Calculated properties

Compound & System & Method & Remark & Passivation reaction energy (negative if exothermic) exchanging atoms with grey As and Si (Fermi level at mid-gap of Si) [eV] \\
\hline
a Si dangling bond (backed by three Si) with As in place of the Si near the interface of HfO2 on Si(001) & 0.6 Å into the Si from interface 1, the upper (001) face of Si against HfO2 & HSE06 hybrid DFT & one site in one model; not checked against measurements & -1.40 \\